When the aqueous cleavage of the Ge-Sn bond of Ge(OH)3-SnH3 (a cluster model of GeSn) by HF (3 further explicit waters, etchant at 1 mol/L, associative path) is calculated with r2SCAN-D4/SMD//B3LYP-D4 (remark: this method missed its lab check; the change with temperature is unreliable), the log10 of the Eyring rate per bond in s⁻¹ (80 °C, 1 mol/L of etchant) is -6.1.

We ran r2SCAN+rVV10 on the reaction [C4H9O3P]H* + HfCp(NMe2)3 → [C4H9O3P]Hf(C5H5)(NMe2)2* + HNMe2 (HfCp(NMe2)3 = (cyclopentadienyl)tris(dimethylamido)hafnium) at a full inhibitor layer of butylphosphonic acid (bound by BuPO3H2 → PC4H10O3* + ½ H2; 5.7 per nm²), less one molecule per cell, on bare Ru(0001) surface (simulation cell cross-section 1.57 nm²) (remark: not checked against measurements; a spectator ligand has slipped on or left its metal; the reference layer relaxed to a lower form) and found that its reaction energy (from the separated reactants to the adsorbed products) is 1.32 eV.